rock-salt CrC, biaxial ε_∥ = -2%, (001) plane
functional: GGA-PBEsol
remark: doubtful
magnetic moment: 0.23 Bohr magnetons per atom